First-principles data

Calculations on monoclinic Ga2PtY2 (C2/m) with GGA-PBEsol yield an elastic Debye temperature of 276.3 K.
With r²SCAN, we obtain for orthorhombic Zn2MoZr3 (Cmmm) an elastic Debye temperature of 305.9 K.
With GGA-PBEsol, we obtain for rhombohedral ordered Cd0.2Zn0.8S0.4Se0.6 (R3m) an elastic Debye temperature of 272.0 K.
Calculations on SnGe3STe2Se (P1) with GGA-PBEsol yield an elastic Debye temperature of 244.7 K.
With GGA-PBEsol, we obtain for triclinic AlMo4W (P-1) an elastic Debye temperature of 437.1 K.
Calculations on MgCd2STe2 (P3m1) with GGA-PBEsol yield an elastic Debye temperature of 178.8 K.
Calculations on tetragonal Cs2TeCl4I2 (I4/mmm) with GGA-PBEsol yield an elastic Debye temperature of 112.1 K.
Calculations on orthorhombic Au5LuY2 (Amm2) with PET-OMAD-S (machine-learned potential) yield an elastic Debye temperature of 197.0 K.
Calculations on trigonal Sr3Al3SiGeNbO14 (P3) with SevenNet-0 (machine-learned potential) yield an elastic Debye temperature of 461.8 K.
With r²SCAN, we obtain for orthorhombic RuFe5Ti3Ge3 (Imm2) an elastic Debye temperature of 589.3 K.
With MACE-MPA-0+D3(BJ) (machine-learned potential), we obtain for Sb2GeO5 (Cmc21) an elastic Debye temperature of 301.8 K.
Calculations on orthorhombic Zn4Au3InNi8 (Immm) with PET-OMat-S (machine-learned potential) yield an elastic Debye temperature of 293.1 K.
Calculations on monoclinic AlGaIrCa (C2/m) with GGA-PBEsol yield an elastic Debye temperature of 280.7 K.
With GGA-PBEsol, we obtain for rhombohedral ZnNiBa2 (R3m) an elastic Debye temperature of 122.2 K.
Calculations on rhombohedral ZnV2N (R-3m) with GGA-PBEsol yield an elastic Debye temperature of 605.1 K.
Calculations on orthorhombic Pt5PdGe3 (Amm2) with r²SCAN yield an elastic Debye temperature of 216.8 K.
Calculations on monoclinic VTa2O6 (Cm) with MACE-MPA-0 (machine-learned potential) yield an elastic Debye temperature of 442.0 K.
With GGA-PBEsol, we obtain for orthorhombic GaZnAu2La (F222) an elastic Debye temperature of 140.4 K.
Calculations on monoclinic ordered Ta0.25Nb0.75Mo (P2/m) with GGA-PBEsol yield an elastic Debye temperature of 367.9 K.
With SevenNet-l3i5 (machine-learned potential), we obtain for monoclinic PdMoSe4 (P21/c) an elastic Debye temperature of 228.8 K.
Calculations on orthorhombic CdSn3Te4 (Cmmm) with GGA-PBEsol yield an elastic Debye temperature of 194.5 K.
Calculations on Ni3CN (Cmcm) with SevenNet-0 (machine-learned potential) yield an elastic Debye temperature of 265.8 K.
Calculations on orthorhombic CdMg2CaTe3Se (Immm) with GGA-PBEsol yield an elastic Debye temperature of 258.6 K.
Calculations on monoclinic PdZrGe (P21/m) with GGA-PBEsol yield an elastic Debye temperature of 400.3 K.